Ru<sub>2</sub>BC<sub>3</sub> (Fmm2) by r²SCAN (remark: doubtful: the cell and its end members may not have kept one structure) → energy of mixing from RuB2 and RuC2 in the Pmmn structure 86.33 meV/atom